Compound  Case  Functional  Remark  H binding energy (positive if bound) relative to interstitial H 5.4 Å into amorphous SiO2, Fermi level at the VBM of Si0.75Ge0.25 [eV]
an O vacancy with added H near the interface of SiO2 on Si0.75Ge0.25(001) strained to Si  1.8 Å into the amorphous SiO2 from interface 1  DFT (r2SCAN)  one site in one model; not checked against measurements  1.35